Crystal & Space group & System & Functional & Remark & Mean density of states in a window of roughly ±0.2 eV centred on E$_{F}$ [states/eV per atom] \\
\hline
MoTa$_{2}$ & P4/nmm & - & LDA & - & 0.906 \\
NiCuSrP$_{2}$(1 0 0) slab & I$\bar{4}$m2 & film thickness 10.0 Å & HSEsol & - & 0.240 \\
In$_{3}$Te(1 1 0) slab & P4/mmm & film thickness 11.1 Å & HSE03 & doubtful & 0.304 \\
Al$_{2}$Zn$_{2}$Mg(1 0 0) slab & I4/mmm & film thickness 5.8 Å & r²SCAN & doubtful & 0.446 \\
CuAuBa$_{2}$(0 1 0) slab & Amm2 & film thickness 9.1 Å & r²SCAN & doubtful & 0.820 \\
SnZnTi$_{2}$(1 0 0) slab & I4/mmm & film thickness 8.0 Å & GGA-PBEsol & - & 1.057 \\
Zn$_{2}$CuY$_{3}$(1 0 1) slab & P4/mmm & film thickness 9.9 Å & SG4 & - & 1.007 \\
TcRb$_{2}$Br$_{2}$I$_{4}$ & C2/m & - & r²SCAN & - & 1.353 \\